Ru(0001), with a quarter layer of O in hcp hollows (2×2), surface Ru atom (bonded to O and 9 Ru, and to Ni of the adsorbate; 1.1 Å below the adsorbate-free surface's top heavy atom; one of 3 alike) beside intact adsorbed NiCp2, coverage 0.99 per nm²; r2SCAN+rVV10 (remark: partly dissociated, with a bond stretched by over 18%); bond distance R(Ru–O): 2.01 angstrom; shortest Ru–Ru bond length: 2.52 angstrom; maximum bond distance r_max(Ru–Ru): 2.87 angstrom; Ru(surface)-Ni(adsorbate) bond distance: 2.54 angstrom
α-cristobalite SiO2(101) with 4.9 single silanols per nm², Ru atom (in HORu; bonded to O, and to 3 O of the surface) of the adsorbed product of the step O-Ru(C5H5)* + H2O → O-Ru(OH)* + CpH (earlier: RuCp2 binds at O-H and loses Cp as CpH), coverage 0.61 per nm²; r2SCAN+rVV10 (remark: another spin state is lower; the product may have lower forms); bond distance R(Ru–O): 1.93 angstrom; min. Ru-O bond length (to surface): 2.00 angstrom; longest Ru–O(surf) bond length: 2.15 angstrom; height z (z = 0 at the top heavy atom of the adsorbate-free surface): -0.1 angstrom